rutile (titanium dioxide), (101) face, 9.9 Å film by PBE+U => computed smallest valence-to-conduction band gap at the same k-point 2.705 eV; vs experiment: bulk TiO2 (rutile, P42/mnm): smallest direct gap = 3.2 eV
Hf3TiO8 [I-42m], neutral O vacancy (4-fold site), 24-atom cell by DFT (PBE) => max. displacement of host atoms 0.188 angstrom
cubic CSi7 [P-43m, No. 215], neutral H interstitial defect (H_i), 32-atom cell, Si-rich by PBE+D2 (remark: doubtful: it includes the strain energy of another functional's geometry) => defect formation enthalpy ΔHf 0.29 eV
trigonal Al2C2Ta3Ti [P3m1, No. 156], neutral Ta vacancy (V_Ta) (site 2 of 3), 32-atom cell, from the pure elements by vdW-DF-C09 (remark: doubtful: it includes the strain energy of another functional's geometry) => defect formation enthalpy ΔHf 4.02 eV
tetragonal N3NbTi2 [I4/mmm, No. 139] by PET-OMat-S (machine-learned potential) => arithmetic mean of the Voigt and Reuss shear moduli 134.2 GPa, E_Hill 345.8 GPa, C11 446.0 GPa, C12 227.9 GPa, C13 139.8 GPa, C33 549.9 GPa
trigonal Al5GaN6 [P31m, No. 157] by PET-OMAD-S (machine-learned potential) => atomic volume 10.6 Å³/atom
monoclinic Cu2Na2O6Te [C2/m, No. 12], neutral Na vacancy (V_Na), 33-atom cell by DFT (r2SCAN) => net spin magnetization integrated over the cell 1 Bohr magnetons, largest single-site spin moment (m_max) 0.677 Bohr magnetons
InGa2P2As [Imm2], (100) surface, 8.1 Å film by DFT (PBE) => mean nearest-neighbor separation 2.415 angstrom, extent of the slab's atomic coordinates along the surface normal 6.811 angstrom, minimum nearest-neighbour distance 2.347 angstrom